Computed values

Q: What does HSE12 give for ScTiPd3Au4 (Cm, no. 8)?
A: The average DOS within approximately ±0.4 eV of the Fermi level is 0.343 states/eV per atom and the mixing energy relative to Sc2Pd3Au4 and Ti2Pd3Au4 in the C2/m structure is 5.382 meV/atom.

Task: estimate the r²SCAN+D3(BJ) result for ZrTaMo2S8 (Pmm2).
Answer: average DOS within approximately ±0.4 eV of the Fermi level 0.476 states/eV per atom